Calculated properties

Calculations on YScCu₂O₂S₂ (P4mm, #99) with hybrid DFT (HSE06) yield a calculated VBM–CBM gap of 2.6 eV.
With DFT (PBEsol), we obtain for HfTa₃C₄ (Cmmm, #65) a lowest zone-center optical phonon frequency (negative if imaginary) of 93.08 cm^-1, a λ of 0.616 and an electronic mean free path at T = 300 K of 5.607 nm.